- amorphous Ga-Zn oxide (Ga:Zn = 5:1), Ga atom (bonded to 4 O; 3.08 Å from the defect) at an O vacancy (charge 0; the missing O was bonded to 3 Ga; nearest metals Ga at 1.2 Å, Ga at 1.7 Å, Ga at 2.6 Å, Ga at 3.1 Å and Ga at 3.1 Å): LAK on r2SCAN geometries (remark: such values missed their lab check; a learned potential made the glass; includes a lasting rearrangement of the glass) ⁷¹Ga C_Q -12.9 MHz